Simulation summary

An O atom (bonded to 4 Zn at 1.87 to 2.05 Å) in non-crystalline Ga-Zn oxide of metal composition Ga:Zn = 1:5 (defect-free, quenched sample 7) was studied in HSE06 on r²SCAN geometries (remark: such values missed their lab check; a learned potential made the glass), where its ¹⁷O quadrupole coupling constant (C_Q) equals 2.76 MHz.
Within DFT-r2SCAN, a Zn atom (bonded to 4 O; 3.41 Å from the defect) at an O vacancy (charge 0; the missing O was bonded to 3 Ga; nearest metals Ga at 1.6 Å, Ga at 1.7 Å, Ga at 2.4 Å, Zn at 3.0 Å and Zn at 3.4 Å) in non-crystalline Ga-Zn oxide of metal composition Ga:Zn = 1:1 (remark: such values missed their lab check; a learned potential made the glass) is found to have a ⁶⁷Zn C_Q of 28.6 MHz and a quadrupolar asymmetry parameter ηQ of 0.29.
Within r²SCAN+rVV10, the band of the Hf-O stretch of O bonded to three Hf and Mo (mixed with the Mo-O stretch of O bonded to three Hf and Mo; one mode per cell) at the reacting site after the step MoCl5 → MoCl4* + Cl* on clean (1̄11) facet of m-HfO₂ (1.3 nm² cell) (remark: such values missed their lab check in r2SCAN+rVV10; the product may have lower forms; less sure, as it couples to atoms that were held) is found to have a harmonic frequency of 519 cm-1.
Within TASK on r²SCAN geometries, Si (Fd-3m) with S on 1.56% of the Si sites (7.7×10²⁰ cm⁻³) (periodic array of neutral dopants, at the undoped r2SCAN lattice, no spin-orbit coupling) (remark: not checked against measurements; its carriers are neither clearly free nor bound) is found to have a theoretical centre of gravity of the impurity band in the band gap above the top of the valence band of 0.99 eV, a theoretical E_min − E_VBM for the impurity band in the gap of 0.56 eV, a theoretical in-gap impurity band maximum above the valence band edge of 1.17 eV, a proportion of in-gap impurity band states occupied by electrons of 92 %, a dopant (S) contribution to the in-gap defect band of 15 % and a weight of the in-gap impurity band on the neighbors of S of 36 %.
A substitutional magnesium atom complexed with a substitutional silicon atom in C in Fd3̄m, No. 227 (charge -1, spin 1/2, about Cs symmetry, nucleus: C with 4 C at 1.52 to 1.55 Å, 4.33 Å from the atom with the most spin) was studied in r²SCAN on HSE06 geometries (remark: in a test radical the isotropic part was over 25% off the all-electron value), where its ¹³C Fermi contact term a equals 19.7 MHz and its ¹³C anisotropic hyperfine parameter b (A∥ = a + 2b) equals 1.10 MHz.
Within r²SCAN ΔSCF, Al on Si's site next to a vacancy of O in ZrSiO4 in I41/amd (charge +1, atom: Al with 4 O at 1.71 to 1.97 Å, part of the defect) (remark: such values missed their lab check, which had only other elements) is found to have an Al 2p XPS chemical shift vs. Al on the Si site (q = -1) of 1.36 eV, an initial-state component of the Al 2p XPS chemical shift, referenced to aluminum substituting for silicon in the -1 charge state of 1.39 eV and a final-state screening term in ΔEB(Al 2p) relative to Al_Si(q = -1) of -0.03 eV.
Si-site O at the (111) ISF in SiC in F4̄3m, No. 216 (charge 0, relative to its site in the bulk) was studied in PBEsol on rescaled r²SCAN geometries (VASP) (remark: not checked against measurements), where its E_seg (hexagonal stacking, 0.3 Å from the fault midplane toward the cation face) equals -0.029 eV and its site energy at 2.2 Å from the fault center toward the anion face (hexagonal stacking) equals 0.012 eV.
Within rev-vdW-DF2, titanium substituting for tungsten in a free-standing 2H Janus WSSe single layer (remark: not checked against measurements) is found to have a neutral-state formation energy with hcp titanium and body-centred cubic tungsten as the reference phases of -0.52 eV.
Within transition-state theory with Eckart tunneling on PW6B95-D3(BJ)//ωB97X-D3(BJ), the gas-phase oxygen transfer Rh(MeCp) + N2O → RhO(MeCp) + N2 (remark: the same calculation in ωB97M-V missed its lab check on rates; needs a change of spin, so may be far slower; overstated, as the saddle lies below the reactants; a far lower saddle may exist) is found to have a triplet-channel log₁₀[k∞(100 °C)/(cm³ molecule⁻¹ s⁻¹)] of -9.9, a triplet-channel log₁₀[k∞(200 °C)/(cm³ molecule⁻¹ s⁻¹)] of -10.6, a triplet-channel log₁₀[k∞(300 °C)/(cm³ molecule⁻¹ s⁻¹)] of -11.1 and a triplet-channel log₁₀[k∞(400 °C)/(cm³ molecule⁻¹ s⁻¹)] of -11.4.
Within rev-vdW-DF2//r²SCAN+rVV10, the ligand transfer F* + CCl4 → Cl* + CFCl3, which hands Cl to a top Al atom (originally bonded to 2 O and 2 F) on amorphous Al2O3 with 7.2 F per nm² (1.11 nm² cell) (remark: not checked against measurements; one patch of a glass that a learned potential made; the surface is metastable, as it has a lower form) is found to have an adsorption energy before reaction (negative if bound) of -0.50 eV, a reaction energy from the separated reactants to the separated products of 0.08 eV, a reaction energy before product desorption, relative to the separated reactants of -0.29 eV and a product desorption energy of 0.37 eV.
Within HSE06 ΔSCF on r²SCAN+rVV10 geometries, a surface N atom (bonded to 2 H and Si, and to Al of the adsorbate; donating 2 H bonds to N; 0.1 Å above the adsorbate-free surface's top heavy atom) beside intact adsorbed AlMe2Cl on β-Si3N4(10-10) with 4.5 NH2 and 4.5 NH per nm² (coverage 0.76 per nm²) (remark: its lab check passed, but had no case like this) is found to have a BE(N 1s) relative to E_vac of the surface prior to adsorption (single-line experimental calibration) of 403.12 eV and a N 1s relative binding energy (substrate line set to zero) of 1.72 eV.
One F atom captured by the W monovacancy in WSi₂ in I4/mmm, No. 139 (F next to 1 Si) was studied in RPBE on rescaled r²SCAN geometries (remark: not checked against measurements), where its Eb of interstitial F to the vacancy (no ZPE, Eb > 0 for attraction) equals 4.34 eV and its trapping energy of interstitial fluorine at the vacancy (positive if trapping is favourable, including r2SCAN zero-point energy) equals 4.36 eV.